Calculated properties

MS-B86bl run on BiCuBa (P6_3/mmc), neutral Ba vacancy, 24-atom supercell, referenced to the pure elements (remark: doubtful: it includes the strain energy of another functional's geometry) finished: formation energy E_f = 3.4 eV
r2SCAN+rVV10 run on Pd2Te2SeS (P2_1), neutral Pd vacancy (site 1 of 2), 24-atom supercell, referenced to the pure elements finished: formation energy E_f = 1.6 eV
SCAN+rVV10 run on Zn5Hg2Se2Te5 (P1), neutral interstitial Hg, 28-atom supercell, referenced to the pure elements (remark: doubtful: it includes the strain energy of another functional's geometry) finished: formation energy E_f = 1.6 eV
GGA-PBEsol run on AlZnLa (C2/m), neutral Al vacancy, 24-atom supercell, referenced to the pure elements finished: formation energy E_f = 1.8 eV
r²SCAN run on Al4CuRu3 (P4/mmm), neutral O interstitial, 32-atom supercell, referenced to the pure elements finished: formation energy E_f = -1.0 eV
r2SCAN+D3(BJ) run on Pt5S5Se3Te2 (P3m1), neutral Se-on-Te antisite (site 2 of 2), 45-atom cell, from the pure elements finished: formation energy E_f = -0.3 eV
HSE run on ZrBi2SrO6 (R3), neutral Sr vacancy, 40-atom supercell, referenced to the pure elements finished: formation energy E_f = 5.8 eV
DFT-LDA run on natisite-type TiNa2GeO5, neutral Ti-on-Ge antisite defect, 36-atom supercell, referenced to the pure elements (remark: doubtful: it includes the strain energy of another functional's geometry) finished: formation energy E_f = -4.0 eV
GGA-PBEsol run on Zn3Pt (Pm-3m), neutral Pt vacancy, Zn-rich environment, 32 atoms per supercell finished: formation energy E_f = 0.3 eV
optB86b-vdW run on SrNiTeO6 (P312), neutral H interstitial, 27-atom cell, from the pure elements (remark: doubtful: it includes the strain energy of another functional's geometry) finished: formation energy E_f = -0.5 eV
r²SCAN run on AuCa2Sr (P4mm), neutral Au-on-Ca antisite defect (next to 4 Au, 8 Ca and 1 Sr), 32-atom supercell, referenced to the pure elements (remark: doubtful: it includes the strain energy of another functional's geometry) finished: formation energy E_f = -0.3 eV
r2SCAN+D4 run on ZnRb2AsH (P2_1/m), neutral Rb vacancy (17-fold site), 30-atom supercell, referenced to the pure elements finished: formation energy E_f = 2.3 eV
DFT-LDA run on Ga6N2P3As (P3m1), neutral P-on-N antisite defect (site 1 of 2), 36-atom supercell, referenced to the pure elements (remark: doubtful: it includes the strain energy of another functional's geometry) finished: formation energy E_f = -0.8 eV
PET-OMat-S+D3(BJ) (machine-learned potential) run on RuAgF6 (R-3), neutral Ag interstitial, 32-atom cell, from the pure elements finished: formation energy E_f = 0.6 eV
MACE-MPA-0 (machine-learned potential) run on Nb2NiAl3 (P63/mmc), neutral Al-on-Ni antisite, 36-atom cell, from the pure elements finished: formation energy E_f = 0.8 eV
MACE-MPA-0 (machine-learned potential) run on Nb2WS5Se (Cm), neutral W vacancy, 36-atom cell, from the pure elements (remark: doubtful: it includes the strain energy of another functional's geometry) finished: formation energy E_f = 4.5 eV